Calculated properties

Crystal & Space group & System & Functional & Ionization energy [eV] \\
\hline
CaSn₂Te₃ (calcium tin telluride) & P3̄m1, #164 & (101̄0) face, 3.9 Å film & WC & 4.65 \\